Relaxed structures from a DFT study of interstitial O near the interface of amorphous HfO2 on amorphous Al2O3

They can include metastable forms and reference structures, such as a clean host or a free molecule. Learned potentials proposed many of the starting structures, and made any amorphous part.

A periodic cell (Al104Hf80O317, charge +2), relaxed in HSE06:
501
Lattice="11 11 0 -11 11 0 0 0 23.3476" pbc="T T T"
Al 3.313 7.169 0.025
Al 3.318 18.162 0.021
O 0.754 4.519 0.136
Hf 0.052 6.552 0.237
O 0.766 15.517 0.16
Hf 0.057 17.553 0.241
Hf 1.195 9.501 0.333
Hf 1.199 20.507 0.324
Hf -6.303 13.296 0.419
Hf 4.702 13.275 0.436
O -1.327 3.073 0.497
O 3.767 5.458 0.524
O -8.584 11.181 0.508
O -1.317 14.073 0.517
O 3.766 16.455 0.536
O -3.863 7.265 0.604
O 7.119 7.253 0.615
O 2.421 11.164 0.557
Hf -2.824 12.843 0.792
Hf 8.172 12.831 0.793
Hf -6.473 9.995 0.951
Hf 4.504 9.997 1.006
O -0.945 8.23 1.135
Hf -2.929 8.943 1.059
Hf 8.069 8.934 1.073
O -0.95 19.216 1.149
O 1.746 7.613 1.173
O 1.742 18.62 1.173
O -6.57 7.822 1.333
O 4.409 7.829 1.352
O -2.403 10.984 1.47
O 8.583 10.973 1.469
O -3.539 4.99 1.587
O -3.521 15.981 1.582
O 0.984 1.936 1.659
O 1.005 12.943 1.691
Hf 5.365 5.806 1.833
O -4.675 9.824 1.788
O 6.317 9.819 1.794
Hf -5.645 5.808 1.854
O -0.823 5.626 2.004
O -6.592 12.145 1.986
O 4.406 12.118 2.007
O -5.93 14.744 1.95
O 5.061 14.741 1.96
O -0.802 16.64 2.018
Hf 0.05 3.757 2.114
Hf 0.09 14.775 2.154
O 0.868 9.88 2.338
O 0.87 20.879 2.331
O -7.576 9.933 2.608
O -3.929 12.753 2.627
O 7.071 12.757 2.616
O 3.431 9.911 2.72
Hf -8.662 11.71 2.72
Hf 2.358 11.72 2.762
O 1.65 4.381 3
Hf 2.883 7.969 3.091
Hf -0.355 8.379 3.124
O 1.638 15.416 3.08
Hf 2.924 19.002 3.066
Hf -0.318 19.335 3.131
O -2.548 9.027 3.151
O 8.445 9.024 3.155
Hf -2.566 5.263 3.318
O 3.896 6.249 3.314
Hf -3.593 10.876 3.343
Hf 7.388 10.88 3.35
Hf -2.543 16.268 3.315
O 3.917 17.276 3.327
O -1.46 3.473 3.512
O -4.395 6.462 3.51
O -1.453 14.492 3.536
O -4.399 17.443 3.494
Hf -5.698 13.597 3.643
O 1.137 7.213 3.688
Hf 5.307 13.639 3.668
O 1.208 18.208 3.719
O -7.503 12.78 4.126
O 3.493 12.84 4.136
O -1.576 6.968 4.175
O -1.558 17.969 4.174
O -3.904 3.953 4.329
O -3.912 14.97 4.336
O -9.745 11.839 4.417
Hf 2.62 5.053 4.531
O 8.97 11.545 4.471
O -2.028 11.56 4.482
O 1.281 11.853 4.459
O -6.474 15.204 4.578
O 4.524 15.231 4.625
Hf 2.622 16.171 4.613
Hf -3.518 7.933 4.741
Hf 7.484 7.923 4.719
O 6.337 9.712 4.686
O -4.612 9.756 4.726
O -7.71 8.566 4.936
O 3.219 8.347 5.047
O -0.237 9.169 4.967
Hf 8.393 13.486 5.02
O -0.225 20.145 4.973
O 6.461 12.538 5.145
Hf -2.605 13.514 5.05
O -4.538 12.583 5.195
O 1.86 3.472 5.539
Hf -0.241 11.118 5.46
Hf 10.77 11.092 5.469
Hf -5.275 5.564 5.634
O 1.931 14.535 5.601
Hf -5.199 16.519 5.561
O -3.227 6.029 5.741
O -3.2 17.021 5.708
O 5.755 7.527 5.84
O -5.192 7.596 5.902
O 1.405 6.035 5.974
Hf -0.443 7.18 6.037
Hf -6.313 9.296 6.046
Hf 4.667 9.259 5.98
O -0.896 5.082 6.112
O 4.18 11.229 6.066
Hf -8.38 12.599 6.051
Hf 2.663 12.656 6.086
O 1.366 17.077 6.063
Hf -0.428 18.2 6.086
O -0.705 2.062 6.174
O -2.402 8.594 6.245
O 8.562 8.623 6.21
O -6.816 11.269 6.19
O -0.704 13.062 6.171
O -0.89 16.116 6.162
O 3.838 16.904 6.456
O 3.893 5.592 6.641
O -9.583 11.027 6.807
O 1.475 11.005 6.819
O -2.868 3.146 6.888
O -6.713 13.795 6.897
O -2.846 14.191 6.903
Hf 0.648 4.105 7.013
O 4.353 13.77 7.014
Hf 0.685 15.167 7.051
Hf 5.653 12.195 7.179
Hf -5.317 12.291 7.227
O 0.912 8.208 7.276
O 0.958 19.232 7.324
Hf -2.558 5.075 7.433
O -1.04 10.61 7.398
O 9.923 10.621 7.419
O -4.706 4.966 7.494
Hf 2.589 6.936 7.488
O 7.729 11.785 7.499
O -4.673 16.059 7.498
Hf -2.534 16.126 7.494
Hf -3.023 9.842 7.603
Hf 7.95 9.81 7.609
O -3.228 11.843 7.609
O 5.892 10.048 7.663
O -5.06 10.153 7.708
Hf 2.6 17.993 7.661
O 1.643 2.43 7.843
O -1.355 6.884 7.843
O 3.685 8.662 7.807
O 1.607 13.407 7.846
O -7.252 8.734 7.871
O -1.397 17.977 7.852
Hf -1.569 1.769 8.06
Hf -1.513 12.818 8.084
Hf 0.763 9.979 8.292
Hf -6.317 15.196 8.309
O -0.916 3.777 8.416
O 1.447 5.423 8.38
O -0.894 14.829 8.421
O 1.536 16.388 8.422
Hf 0.69 20.967 8.37
O 3.897 11.712 8.671
Hf 4.93 15.007 8.65
O -5.043 13.627 8.809
O -6.958 11.933 8.86
O 6.019 13.301 8.919
O 3.827 6.134 9.271
O 4.18 16.883 9.319
O 0 0.833 9.388
O -2.519 9.152 9.363
O 8.448 9.262 9.41
Hf 4.326 9.833 9.397
O 0.038 11.741 9.372
O -2.636 5.447 9.496
Hf -6.647 9.998 9.455
O -2.559 16.511 9.543
O 3.21 3.624 9.648
Hf 2.29 12.643 9.613
O -8.828 10.437 9.714
Hf -8.828 12.722 9.684
O 3.204 14.507 9.659
Hf -1.582 7.196 9.807
O 2.168 10.297 9.795
O 1.62 7.585 9.886
O 0.36 8.303 9.914
Hf -1.518 18.353 9.873
O 0.066 19.695 9.921
O 5.873 8.368 9.998
O 8.83 13.142 9.973
O -2.02 13.204 10.009
O 2.334 18.335 9.951
O -5.187 8.523 10.059
Hf 2.077 5.228 10.272
Hf 2.248 16.239 10.292
O 5.844 10.859 10.44
O 0.863 3.649 10.519
Hf -1.472 3.985 10.513
O -5.061 11.032 10.493
Hf -1.365 15.098 10.539
O 0.822 14.837 10.573
Hf -5.557 13.049 10.701
O 5.638 14.923 10.763
Hf 4.742 6.991 10.899
Hf -6.494 7.194 10.854
Hf 5.684 12.83 10.875
O -5.477 15.145 10.85
O -0.444 5.926 10.952
O -0.439 17.072 11.027
O 3.691 8.741 11.137
Hf -3.681 9.641 11.076
Hf 7.286 9.575 11.095
O -7.351 9.037 11.239
Hf -0.819 0.825 11.312
Hf -0.772 11.918 11.296
O 3.787 12.511 11.25
O -7.384 12.625 11.296
O -2.919 7.551 11.369
Hf 1.548 19.924 11.385
O -2.562 18.873 11.52
Hf 1.645 9.007 11.578
O 1.351 12.487 11.572
O 1.222 1.416 11.66
O -1.744 8.371 11.655
O -2.692 11.309 11.742
O 8.215 11.288 11.777
O 3.12 6.068 11.893
O -2.802 4.41 12.012
O -4.955 6.449 12.049
O 3.226 16.966 12.012
O -0.863 2.72 12.087
Al -4.536 4.711 12.06
O 6.265 6.45 12.09
O 0.047 10.171 12.068
O -0.768 13.744 12.146
O -2.704 15.417 12.064
Al -4.436 15.668 12.112
O -0.04 21.099 12.115
Al 0.842 3.173 12.248
Al 0.929 14.217 12.234
O -4.583 13.142 12.568
Al -0.297 6.301 12.725
Al 2.794 12.266 12.729
O 6.471 13.09 12.725
O 1.079 7.473 12.845
Al -8.303 12.223 12.775
Al -0.215 17.287 12.782
O 1.139 18.474 12.826
O -4.07 9.033 12.988
O 6.875 9.069 13.016
Al -3.43 18.312 13.014
O 0.64 4.807 13.058
Al -3.644 7.228 13.065
O 0.698 15.803 13.116
O -8.891 10.443 13.223
O 2.178 10.44 13.186
Al 8.113 12.329 13.345
Al -2.9 12.367 13.259
O 2.201 2.928 13.383
O 2.282 13.932 13.374
O -1.982 6.306 13.516
Al 2.733 6.607 13.605
O -6.788 11.658 13.64
O -1.883 17.324 13.581
Al 2.753 17.604 13.639
O -1.175 11.748 13.652
O 4.252 11.66 13.673
O 9.829 11.748 13.66
O -4.429 4.606 13.855
Al 0.314 10.703 13.881
O -4.376 15.583 13.895
Al 0.327 21.663 13.881
Al -2.643 4.532 13.965
O -7.467 8.203 13.999
O 3.53 8.205 13.961
Al -2.59 15.543 14.001
Al -5.399 12.596 14.083
Al 5.633 12.556 14.223
O -2.37 2.807 14.29
Al -7.425 10.026 14.263
Al 3.61 10.027 14.29
O -2.38 13.798 14.273
O 4.378 5.869 14.396
O -4.018 11.496 14.411
O 7.019 11.464 14.533
O 4.363 16.88 14.504
Al -4.165 9.74 14.63
Al 1.51 4.096 14.682
Al 6.84 9.697 14.677
Al 1.521 15.104 14.696
O -4.283 7.277 14.786
O 6.77 7.295 14.754
O 0.861 1.192 14.89
Al -0.782 2.114 14.917
O 0.875 12.201 14.861
Al -0.792 13.12 14.886
Al 4.901 7.528 14.986
Al -6.135 7.552 15.048
O 1.96 5.837 15.057
Al -5.62 15.618 15.111
Al 5.384 15.631 15.144
O 1.948 16.851 15.089
O -0.182 9.639 15.194
O -0.197 20.635 15.218
O -0.182 3.82 15.317
O -5.816 9.505 15.257
O 5.171 9.49 15.267
O -5.792 13.808 15.342
O -0.184 14.816 15.325
O 5.223 13.823 15.396
O -2.797 9.193 15.609
O 8.222 9.17 15.638
O -2.586 5.199 15.788
O -7.932 10.81 15.78
O 3.055 10.803 15.783
O -2.565 16.199 15.81
Al -2.81 7.322 15.912
Al -2.792 18.297 15.915
O 2.383 3.196 15.99
Al -8.813 12.344 16.043
Al 2.185 12.348 16.043
O 2.383 14.194 15.998
O -1.036 7.089 16.185
O -1.023 18.078 16.226
Al -1.687 10.417 16.348
O -1.36 12.21 16.298
O 9.631 12.207 16.314
Al -0.776 5.185 16.424
Al 9.318 10.409 16.363
Al -0.756 16.182 16.449
Al 0.051 8.457 16.49
Al 0.05 19.454 16.513
O 4.323 7.327 16.645
O -6.707 7.367 16.706
Al 2.255 6.254 16.802
Al 2.269 17.261 16.826
O -5.164 15.884 16.859
O 5.849 15.897 16.887
Al -6.66 10.327 17.007
Al 4.329 10.321 17.018
O 1.62 7.924 17.142
Al -5.499 13.411 17.119
Al 5.504 13.413 17.164
O 1.615 18.923 17.163
Al -3.366 4.663 17.331
O 0.704 5.511 17.336
O -5.696 11.741 17.325
O 5.294 11.739 17.297
O -3.755 13.854 17.329
Al -3.379 15.661 17.326
O 7.245 13.854 17.36
O 0.726 16.495 17.36
O -3.646 7.173 17.495
Al -2.491 12.662 17.545
O -3.647 18.156 17.493
O -0.648 9.704 17.616
O -2.986 10.983 17.595
O 8.01 10.976 17.609
Al 8.503 12.653 17.561
O -0.648 20.702 17.638
O 2.485 12.547 17.749
O -8.519 12.551 17.747
Al 2.536 3.388 17.779
Al -5.39 7.634 17.826
Al 5.611 7.621 17.797
Al 2.537 14.389 17.79
O -1.425 4.381 17.925
O 3.179 5.18 17.881
O -1.403 15.376 17.947
O 3.194 16.175 17.898
O 5.526 9.342 18.005
O -5.472 9.354 18.012
O -8.039 10.077 18.206
O 2.954 10.072 18.209
Al 4.889 4.986 18.434
O -6.595 14.176 18.39
O 4.407 14.17 18.417
Al 4.902 15.986 18.458
Al 2.107 8.658 18.685
Al 6.873 10.247 18.696
Al -4.129 10.267 18.686
Al 2.117 19.664 18.691
O 1.163 3.551 18.939
Al 0.149 5.053 19.021
O 1.176 14.544 18.96
Al 0.159 16.041 19.038
O -1.875 2.055 19.128
O -3.385 5.128 19.071
O -1.881 13.054 19.119
O -3.385 16.12 19.062
O -5.681 6.588 19.181
O 5.303 6.586 19.16
Al -0.307 10.386 19.224
Al -0.301 21.382 19.238
Al -2.993 6.973 19.273
Al -8.313 11.515 19.25
Al 2.682 11.512 19.257
Al -2.99 17.965 19.27
O -1.272 6.877 19.503
O -3.356 8.871 19.495
O 7.652 8.859 19.497
O -1.271 17.872 19.52
Al -2.186 3.839 19.58
O -10.14 11.639 19.557
O 0.857 11.64 19.559
Al -2.177 14.839 19.58
O 0.666 8.99 19.663
O 0.678 19.99 19.678
O 1.119 6.259 19.956
O 3.049 7.932 19.952
O 1.121 17.253 19.972
O 3.057 18.926 19.952
O -4.294 11.433 20.089
O 6.701 11.431 20.085
Al 1.003 2.315 20.188
Al 1.007 13.312 20.21
O -8.244 13.007 20.274
O 2.759 12.997 20.288
O -5.646 15.445 20.258
O 5.356 15.441 20.272
Al 0.004 7.557 20.449
O -1.549 10.79 20.379
O 9.448 10.786 20.385
Al -7.021 14.227 20.381
Al 3.981 14.218 20.395
O -0.736 4.232 20.534
O -7.218 10.653 20.539
O 3.779 10.65 20.541
Al -2.734 12.286 20.521
Al 8.263 12.28 20.524
Al 0.009 18.555 20.457
O -0.728 15.212 20.551
Al 2.689 6.323 20.781
Al 2.695 17.316 20.788
O -3.16 14.045 20.855
O 7.842 14.042 20.863
Al -5.272 6.099 20.983
Al 5.717 6.099 20.971
O -3.734 6.996 20.997
O -3.742 17.984 20.99
O 2.989 4.549 21.118
Al -7.017 8.898 21.141
Al 3.981 8.897 21.145
O 2.992 15.54 21.132
Al -3.751 8.736 21.201
Al 7.249 8.722 21.201
Al -5.714 11.319 21.245
Al 5.285 11.305 21.255
O -5.932 13.26 21.417
O 5.072 13.25 21.431
O -5.336 9.385 21.542
O 5.668 9.383 21.52
Al -4.61 14.501 21.632
Al 6.39 14.496 21.643
O -6.673 6.973 21.719
O 4.324 6.981 21.715
O 0.485 2.425 21.899
O 0.5 13.42 21.924
Al -1.446 10.642 22.122
Al 9.541 10.629 22.127
O 0.076 8.084 22.161
O 0.08 19.087 22.169
Al -0.623 3.877 22.335
O -2.506 12.026 22.301
O 8.472 12.008 22.303
O -4.596 5.105 22.405
O 1.945 6.358 22.433
O -2.607 9.328 22.421
O 8.39 9.308 22.428
Al -0.613 14.87 22.358
O -4.606 16.107 22.403
O 1.948 17.353 22.438
O -1.554 5.54 22.72
O -1.548 16.537 22.728
O -7.869 8.973 22.784
O 3.127 8.978 22.792
Al 2.513 4.578 22.891
O -10.926 10.954 22.878
O 0.088 10.956 22.881
Al 2.519 15.57 22.904
O -5.82 11.408 23.022
O 5.161 11.383 23.036
O -8.17 13.818 23.225
O 2.839 13.807 23.244
Al 1.352 1.57 23.267
Al -3.219 5.734 23.325
Al 1.361 12.566 23.298
O -4.37 13.733 23.293
O 6.625 13.729 23.303
Al -3.219 16.73 23.321

A periodic cell (Al104Hf80O317, charge +1, net moment 1 μB), relaxed in HSE06:
501
Lattice="11 11 0 -11 11 0 0 0 23.3476" pbc="T T T"
Al 3.313 7.171 0.03
Al 3.328 18.154 0.018
O 0.75 4.514 0.124
Hf 0.056 6.548 0.236
O 0.774 15.508 0.168
Hf 1.193 9.485 0.343
Hf 0.063 17.545 0.259
Hf 1.213 20.508 0.298
Hf -6.305 13.271 0.404
Hf 4.696 13.256 0.45
O -1.337 3.079 0.485
O 3.77 5.457 0.52
O -8.579 11.185 0.482
O -1.309 14.065 0.523
O 3.771 16.44 0.53
O 7.122 7.248 0.604
O -3.832 7.273 0.592
O 2.429 11.141 0.59
Hf -2.821 12.84 0.793
Hf 8.161 12.839 0.784
Hf -6.463 9.984 0.961
Hf 4.494 9.995 1.039
O -0.917 8.247 1.129
Hf 8.066 8.929 1.058
Hf -2.917 8.953 1.058
O 1.775 7.605 1.171
O 1.746 18.627 1.169
O -0.967 19.193 1.152
O -6.562 7.802 1.335
O 4.408 7.831 1.361
O -2.385 10.985 1.466
O 8.585 10.984 1.451
O 0.967 1.926 1.638
O -3.55 4.978 1.569
O -3.515 15.974 1.582
O 1.012 12.927 1.709
Hf 5.379 5.78 1.809
O -4.666 9.821 1.787
O 6.323 9.816 1.782
Hf -5.66 5.781 1.866
O -5.927 14.719 1.921
O -0.83 5.615 1.987
O -6.587 12.113 1.976
O 4.401 12.089 2.021
O 5.045 14.721 1.977
O -0.804 16.609 2.012
Hf 0.035 3.742 2.1
Hf 0.1 14.761 2.166
O 0.889 9.872 2.344
O 0.845 20.921 2.288
O -7.604 9.911 2.595
O -3.927 12.74 2.605
O 7.049 12.76 2.599
Hf -8.681 11.701 2.703
O 3.46 9.884 2.813
Hf 2.352 11.696 2.792
O 1.662 4.362 2.938
Hf 2.891 7.94 3.113
Hf -0.358 8.383 3.134
O -2.554 9.022 3.144
O 8.464 9.052 3.138
O 1.639 15.426 3.092
Hf 2.914 18.975 3.067
Hf -0.328 19.408 3.126
Hf -2.57 5.257 3.294
O 3.918 6.235 3.315
Hf 7.406 10.897 3.33
Hf -2.521 16.27 3.325
O 3.904 17.245 3.327
Hf -3.58 10.879 3.365
O -1.457 3.477 3.52
O -4.395 6.445 3.503
O -1.441 14.483 3.543
O -4.392 17.451 3.463
O 1.144 7.215 3.637
Hf -5.701 13.56 3.62
Hf 5.296 13.615 3.69
O 1.169 18.255 3.71
O -7.537 12.793 4.087
O 3.481 12.834 4.145
O -1.538 17.997 4.141
O -1.596 6.953 4.154
O -3.888 3.97 4.346
O -3.908 14.956 4.307
O -9.759 11.83 4.404
Hf 2.618 4.991 4.488
O -2.017 11.546 4.494
O 8.961 11.572 4.473
O 1.29 11.814 4.492
O -6.462 15.177 4.521
O 6.353 9.732 4.649
O 4.542 15.215 4.646
Hf 2.645 16.124 4.641
Hf -3.542 7.926 4.72
Hf 7.517 7.942 4.697
O -4.619 9.742 4.719
O -7.729 8.532 4.932
O -0.26 9.174 4.949
Hf -2.597 13.495 5.042
O -0.236 20.178 4.982
O -4.53 12.546 5.144
Hf 8.393 13.511 5.065
O 3.198 8.19 5.188
O 6.46 12.568 5.174
Hf -5.172 16.532 5.432
O 1.83 3.459 5.53
Hf -0.22 11.092 5.533
Hf 10.756 11.123 5.482
O 1.921 14.502 5.605
O -3.158 17.012 5.617
Hf -5.26 5.551 5.663
O -3.226 6.061 5.787
O 5.795 7.542 5.796
O 1.369 6.004 5.878
O -5.213 7.584 5.882
Hf -6.339 9.283 6.04
Hf 4.707 9.278 5.961
Hf -8.386 12.593 6.038
Hf -0.585 7.205 6.084
O -6.83 11.248 6.107
O 4.175 11.226 6.052
Hf 2.633 12.612 6.125
O -0.871 16.114 6.135
O 1.387 17.069 6.054
Hf -0.397 18.198 6.057
O -0.725 2.073 6.185
O -0.902 5.125 6.208
O -2.404 8.592 6.214
O 8.558 8.639 6.203
O -0.702 13.051 6.185
O 3.949 5.588 6.53
O 3.845 16.872 6.479
O -9.595 11.038 6.812
O -6.711 13.763 6.785
O -2.853 3.189 6.929
O 1.422 11 6.889
O -2.832 14.19 6.88
O 4.334 13.767 7.028
Hf 0.7 4.158 7.052
Hf 0.68 15.149 7.056
Hf 2.623 7.033 7.163
O 0.841 8.221 7.176
Hf 5.64 12.203 7.209
Hf -5.347 12.259 7.208
O 0.962 19.228 7.313
O -1.084 10.598 7.444
O 9.918 10.638 7.425
O -4.626 16.047 7.367
O -4.722 4.963 7.518
Hf -2.575 5.124 7.504
O 7.731 11.824 7.527
Hf -2.516 16.129 7.452
Hf -3.063 9.846 7.582
Hf 7.96 9.841 7.598
O 5.917 10.062 7.609
O -3.26 11.843 7.56
O 3.772 8.689 7.748
O -5.096 10.143 7.674
Hf 2.601 17.979 7.675
O 1.654 2.452 7.841
O -1.387 17.974 7.823
O -1.435 6.954 7.911
O -7.277 8.729 7.861
O 1.605 13.417 7.852
Hf -1.567 1.821 8.091
Hf -1.546 12.812 8.087
Hf -6.272 15.214 8.129
O 1.779 5.362 8.304
Hf 0.665 9.892 8.419
O -0.908 14.826 8.413
O 1.515 16.381 8.424
Hf 0.665 20.956 8.36
O -0.884 3.835 8.474
O 3.881 11.699 8.656
O -7.006 11.899 8.743
O -5.034 13.648 8.738
Hf 4.887 15.011 8.657
O 5.988 13.318 8.942
O 2.031 7.779 9.145
O 4.163 5.976 9.334
O 4.146 16.895 9.315
O -0.016 0.859 9.39
O -2.681 9.242 9.379
O 8.42 9.257 9.395
Hf 4.285 9.825 9.421
O 0.018 11.792 9.381
O -2.723 5.51 9.534
Hf -6.69 10.014 9.455
O -2.576 16.511 9.514
Hf 2.241 12.61 9.611
O -7.497 14.406 9.594
O -8.864 10.437 9.708
Hf -8.844 12.683 9.671
O 3.171 14.504 9.675
O 2.138 10.354 9.826
Hf -1.631 7.364 9.911
Hf -1.542 18.351 9.856
O 0.04 19.692 9.905
O 5.858 8.415 10.038
O -0.091 8.762 10.03
O -2.07 13.21 10.004
O 8.799 13.19 9.985
O 2.304 18.33 9.957
O -5.25 8.545 10.051
Hf 2.458 5.042 10.215
O 1.726 7.136 10.215
Hf 2.219 16.233 10.301
O 5.817 10.878 10.435
O -5.146 11.1 10.437
O 1.142 3.598 10.502
Hf -1.582 4.089 10.528
Hf -1.395 15.093 10.538
Hf -5.656 13.151 10.635
O 0.782 14.839 10.582
O 5.581 14.942 10.796
Hf 4.785 7.006 10.947
Hf -6.523 7.208 10.858
Hf 5.633 12.848 10.894
O -0.59 5.966 11.017
O -5.471 15.131 10.989
O -0.465 17.08 11.022
O 3.583 8.703 11.098
Hf 7.285 9.608 11.092
Hf -3.803 9.708 11.085
O -7.398 9.042 11.244
O 3.739 12.498 11.249
Hf -0.84 0.893 11.313
Hf -0.815 11.901 11.299
O -7.43 12.515 11.271
Hf 1.507 19.93 11.389
O -2.669 7.921 11.522
Hf 1.459 9.013 11.528
O -2.559 18.899 11.517
O 1.303 12.47 11.582
O 1.185 1.393 11.697
O -2.725 11.303 11.767
O 8.196 11.324 11.775
O 3.205 5.976 11.931
O -0.815 2.827 12.017
O -2.879 4.418 12.035
O -4.917 6.513 12.014
O 3.219 16.959 12.018
Al -4.598 4.767 12.079
O 6.299 6.464 12.134
O -0.811 13.723 12.139
O -2.683 15.449 12.101
O -0.077 21.114 12.099
Al 0.901 3.188 12.217
O -0.058 10.174 12.19
Al 0.888 14.199 12.236
Al -4.413 15.676 12.19
O -4.611 13.13 12.568
Al 2.748 12.239 12.727
O 6.429 13.071 12.741
Al -0.278 6.238 12.757
Al -8.323 12.191 12.775
Al -0.231 17.289 12.776
O 1.127 18.47 12.827
O 1.064 7.458 12.853
Al -3.577 7.353 12.962
O -4.232 9.123 12.996
O 6.881 9.094 13.019
Al -3.408 18.349 13.025
O 0.695 4.789 13.069
O 0.66 15.793 13.115
O -8.919 10.42 13.234
O 2.13 10.43 13.183
Al -2.939 12.389 13.28
O 2.235 2.907 13.382
Al 8.074 12.34 13.352
O 2.245 13.92 13.373
O -1.957 6.294 13.534
Al 2.727 6.598 13.592
O 9.823 11.803 13.621
O -1.88 17.359 13.608
Al 2.746 17.607 13.64
O -6.813 11.643 13.654
O 4.219 11.644 13.667
O -1.229 11.765 13.71
O -4.482 4.59 13.863
Al 0.274 10.723 13.924
Al 0.303 21.681 13.858
Al -2.692 4.559 13.963
O -7.462 8.2 13.995
O 3.537 8.19 13.96
O -4.356 15.597 13.957
Al -2.571 15.566 14.04
Al -5.431 12.603 14.071
Al 5.596 12.535 14.232
O -2.384 2.83 14.265
Al -7.445 10.018 14.274
Al 3.568 10.012 14.275
O -2.397 13.821 14.302
O 4.383 5.863 14.425
O -4.047 11.53 14.46
O 4.346 16.874 14.5
Al -4.207 9.773 14.648
O 7.001 11.463 14.55
Al 1.518 4.088 14.673
O -4.266 7.297 14.723
Al 6.823 9.69 14.692
Al 1.498 15.102 14.692
O 6.768 7.333 14.769
O 0.842 1.2 14.887
Al -0.794 2.14 14.899
O 0.851 12.213 14.881
Al -0.822 13.13 14.914
Al -6.116 7.543 15.024
Al 4.892 7.523 14.999
O 1.961 5.836 15.059
Al -5.629 15.61 15.137
O 1.932 16.85 15.083
O -0.204 9.649 15.231
Al 5.344 15.611 15.151
O -0.222 20.654 15.203
O -0.183 3.828 15.314
O -5.843 9.511 15.306
O 5.149 9.498 15.279
O -0.204 14.831 15.339
O -5.813 13.804 15.358
O 5.189 13.802 15.41
O -2.815 9.206 15.593
O 8.214 9.182 15.655
O -2.608 5.199 15.785
O -7.958 10.806 15.789
O 3.035 10.8 15.779
O -2.56 16.223 15.841
Al -2.827 7.323 15.874
Al -2.792 18.311 15.93
O 2.374 3.194 15.992
Al -8.83 12.343 16.04
Al 2.174 12.348 16.042
O 2.368 14.198 15.996
O -1.055 7.089 16.187
O -1.021 18.097 16.244
Al -1.702 10.42 16.349
O -1.358 12.217 16.335
O 9.606 12.222 16.289
Al -0.791 5.188 16.415
Al 9.313 10.422 16.362
Al 0.026 8.453 16.512
Al -0.755 16.2 16.47
Al 0.053 19.476 16.5
O -6.707 7.347 16.686
O 4.312 7.335 16.66
Al 2.241 6.254 16.8
Al 2.275 17.266 16.817
O -5.171 15.893 16.878
O 5.832 15.889 16.884
Al -6.67 10.314 17.003
Al 4.325 10.306 17.002
O 1.604 7.923 17.148
Al -5.51 13.398 17.128
Al 5.491 13.398 17.172
O 1.615 18.93 17.152
Al -3.383 4.665 17.323
O 0.688 5.514 17.335
O 5.29 11.723 17.312
O -3.768 13.86 17.343
Al -3.391 15.668 17.341
O -5.715 11.731 17.362
O 7.229 13.853 17.362
O 0.733 16.504 17.369
O -3.659 7.175 17.473
O -3.652 18.156 17.506
O -0.682 9.695 17.635
O -3.012 10.986 17.589
O 8.012 10.984 17.618
Al -2.509 12.661 17.557
Al 8.498 12.662 17.555
O -0.637 20.724 17.628
O 2.485 12.548 17.746
O -8.533 12.551 17.747
Al 2.524 3.387 17.778
Al -5.4 7.626 17.813
Al 5.604 7.617 17.806
Al 2.531 14.389 17.786
O -1.439 4.378 17.916
O 3.166 5.179 17.881
O 3.19 16.172 17.895
O -5.492 9.341 18.029
O 5.522 9.338 18.008
O -1.39 15.385 17.969
O -8.05 10.072 18.208
O 2.952 10.068 18.204
Al 4.873 4.986 18.44
O -6.607 14.176 18.397
O 4.399 14.164 18.421
Al 4.895 15.981 18.457
Al 2.106 8.655 18.686
Al -4.148 10.265 18.683
Al 6.862 10.254 18.692
Al 2.107 19.661 18.691
O 1.151 3.553 18.938
Al 0.136 5.058 19.017
O 1.179 14.538 18.965
Al 0.165 16.032 19.043
O -1.878 2.059 19.123
O -3.396 5.134 19.061
O -1.887 13.055 19.125
O -3.381 16.124 19.075
O -5.689 6.583 19.173
O 5.292 6.581 19.168
Al -0.311 10.385 19.226
Al -8.316 11.512 19.246
Al -0.306 21.382 19.238
Al -2.993 6.981 19.252
Al 2.681 11.508 19.252
Al -2.992 17.97 19.277
O -1.27 6.873 19.488
O -3.346 8.875 19.482
O 7.65 8.867 19.494
O -1.279 17.881 19.541
Al -2.198 3.843 19.572
O -10.143 11.634 19.559
O 0.855 11.637 19.555
Al -2.174 14.84 19.591
O 0.665 8.989 19.664
O 0.668 19.986 19.679
O 1.115 6.255 19.957
O 3.045 7.93 19.956
O 1.116 17.247 19.982
O 3.048 18.92 19.952
O -4.293 11.432 20.091
O 6.692 11.433 20.085
Al 0.999 2.312 20.181
Al 1.007 13.305 20.217
O -8.25 13.004 20.274
O 2.757 12.987 20.29
O -5.646 15.44 20.265
O 5.348 15.437 20.27
Al 0.001 7.554 20.445
O -1.545 10.794 20.385
O 9.442 10.792 20.38
Al -7.024 14.222 20.38
Al 3.976 14.21 20.393
O -0.751 4.239 20.527
O -7.222 10.649 20.538
O 3.772 10.646 20.542
Al -2.736 12.285 20.525
Al 8.254 12.283 20.514
Al 0.009 18.553 20.47
O -0.721 15.199 20.562
Al 2.686 6.322 20.783
Al 2.693 17.308 20.792
O -3.163 14.045 20.859
O 7.827 14.043 20.852
Al -5.266 6.098 20.97
Al 5.715 6.097 20.976
O -3.73 6.999 20.98
O -3.749 17.99 20.991
O 2.988 4.547 21.116
Al -7.012 8.89 21.132
Al 3.978 8.896 21.15
O 2.986 15.529 21.134
Al -3.739 8.737 21.189
Al 7.246 8.728 21.195
Al -5.714 11.306 21.239
Al 5.278 11.3 21.26
O 5.064 13.243 21.433
O -5.938 13.252 21.417
O -5.33 9.376 21.518
O 5.666 9.384 21.513
Al -4.615 14.498 21.634
Al 6.378 14.495 21.64
O -6.671 6.964 21.712
O 4.323 6.98 21.719
O 0.476 2.428 21.888
O 0.508 13.411 21.934
Al -1.436 10.647 22.126
Al 9.537 10.64 22.122
O 0.077 8.075 22.157
O 0.095 19.088 22.18
Al -0.626 3.884 22.324
O -2.499 12.028 22.302
O 8.465 12.017 22.295
O -4.589 5.107 22.39
O 1.946 6.354 22.434
O -2.598 9.332 22.414
O 8.391 9.313 22.42
Al -0.603 14.862 22.368
O -4.603 16.105 22.409
O 1.954 17.345 22.444
O -1.55 5.545 22.713
O -1.539 16.535 22.728
O -7.853 8.965 22.781
O 3.129 8.979 22.796
Al 2.513 4.575 22.89
O -10.921 10.953 22.856
O 0.103 10.956 22.885
Al 2.519 15.557 22.905
O -5.813 11.385 23.014
O 5.148 11.367 23.045
Al 1.349 1.568 23.249
O -8.172 13.815 23.219
Al -3.218 5.738 23.315
Al 1.361 12.545 23.314
O -4.374 13.72 23.285
O 6.608 13.73 23.299
O 2.839 13.79 23.252
Al -3.207 16.722 23.324
